| Compound | Case | Method | Remark | Result |
|---|---|---|---|---|
| OH-terminated amorphous Al2O3 (7.2 OH nm⁻²) | reaction O-H* + WOCl4 → O-WOCl3* + HCl at a full inhibitor layer of (dimethylamino)trimethylsilane (bound by SiMe3(NMe2) + H* → SiC3H9* + C2H7N; 2.7 per nm²), 1.11 nm² cell, gas at 10 Pa | transition-state theory on optB88-vdW//r2SCAN+rVV10 | not checked against measurements; one patch of a glass that a learned potential made; the slab has a lower form; with estimated vibrations | log10 of the net rate per site in s⁻¹, ignoring competing reactions (250 °C) -4.8; log10 of the net rate per site in s⁻¹, ignoring competing reactions (400 °C) -3.9; log10 of the net rate per site in s⁻¹, ignoring competing reactions (550 °C) -3.4 |
| aminated monoclinic HfO2(001), with 3.8 bridging NH2 and 3.8 bridging OH per nm² | reaction O-H* + MoO2Cl2 → O-MoO2Cl* + HCl, 1.06 nm² cell, gas at 10 Pa | transition-state theory on r2SCAN+rVV10 | this method missed its lab check on sticking probabilities; a lower path may exist; the products lie above the transition state; the saddle may be that of another motion; the slab has a lower form; with estimated vibrations | log10 of the prefactor of the reaction from the adsorbed state in s⁻¹ (250 °C) 13.1; log10 of the rate constant of the reaction from the adsorbed state in s⁻¹ (250 °C) 1.5 |